DFT results

When Ti2NiAu [P4mm] (-1.2% biaxial strain in the (100) plane) is calculated with hybrid DFT (HSE06), the density of states within about 0.2 eV of the Fermi level is 0.480 states/eV per atom, the mean Fermi velocity is 4.191 10⁵ m/s, the energy relative to the unstrained cell is 2.767 meV/atom and the mean in-plane stress, positive in tension is -2.468 GPa.
We ran DFT (PBEsol) on schiavinatoite (BNbO<sub>4</sub>) and found that its formation energy is -2.68 eV/atom.
We ran hybrid DFT (HSE06) on CaLiScIn [F-43m] and found that its bulk modulus is 42 GPa.
We ran optB88-vdW on LiCa<sub>2</sub>NTe [P4/mmm] and found that its calculated smallest direct gap is 0.495 eV.
We ran SG4 on Ti<sub>2</sub>Cu<sub>3</sub> [C2/m] and found that its calculated band gap is 0.00 eV.
We ran hybrid DFT (HSE06) on NbCu<sub>2</sub> [P6/mmm] (pressure: 12 GPa) and found that its lowest optical phonon at the zone centre (negative if imaginary) is 110.4 cm⁻¹.
When V<sub>2</sub>WSi<sub>2</sub> [P4/mbm] is calculated with MACE-MPA-0 (machine-learned potential) (remark: without LO-TO splitting), the highest zone-center phonon frequency is 477 cm-1.
When CsLiMgO<sub>2</sub> [C2/m] is calculated with DFT (r2SCAN), the formation energy is -2.08 eV/atom.
We ran DFT (r2SCAN) on Ag8SF6 [R-3] (+1% biaxial strain in the (10-10) plane) and found that its lattice constant c is 9.985 Å, its density is 6.997 g/cm³, its mean distance to the nearest neighbour is 2.209 Å, its shortest distance from Ag to its first shell of neighbours is 2.175 Å, its longest distance from Ag to its first shell of neighbours is 2.296 Å and its strain normal to the (10-10) plane is -1.675 %.
When ZrPSe [Immm] is calculated with DFT (PBEsol), the elastic Debye temperature is 446.4 K.
When Hf<sub>3</sub>TiCN<sub>3</sub> [Pm-3m] is calculated with DFT (r2SCAN), the formation energy is -1.72 eV/atom.
When CaAg<sub>2</sub>GaS<sub>4</sub> [I-42m] is calculated with vdW-DF3-opt2, the volume is 20.6 Å³/atom.
We ran WC on ordered CdS<sub>0.2</sub>Te<sub>0.2</sub>Se<sub>0.6</sub> [P1] (remark: doubtful: it includes the strain energy of another functional's geometry) and found that its energy of mixing from Cd5STe4 and Cd5SSe4 in the I-4 structure is 4.037 meV/atom.
We ran HSE12s on Cu<sub>3</sub>Co [R-3m] and found that its density of states within about 0.2 eV of the Fermi level is 0.307 states/eV per atom, its spin polarisation near the Fermi level is -12.06 % and its largest spin moment on one atom is 2.074 μB.
When Mn<sub>2</sub>FeSn [F-43m] is calculated with DFT (r2SCAN), the density is 7.883 g/cm³, the mean distance to the nearest neighbour is 2.690 Å, the lattice constant a is 6.211 Å and the mean distance from the Sn site to its 8 nearest neighbours is 2.690 Å.
When LaAuS<sub>3</sub> [P2<sub>1</sub>/m] is calculated with DFT (r2SCAN), the highest zone-centre vibration of the computed cell is 351.4 cm⁻¹.